Simulation summary

[PBEsol on r2SCAN+rVV10 geometries] slab model of the monoclinic HfO2 (-111) surface (P21/c, free-standing, 6 cation layers), bare slab, 2 La_Hf + 1 V_O per 44 Å² cell, La in the middle layers (remark: not checked against measurements): reaction energy for La doping that consumes hexagonal La2O3 and yields monoclinic HfO2 = 0.997 eV per La, absolute change on doping in the vacuum-level difference between the two faces = 0.33 eV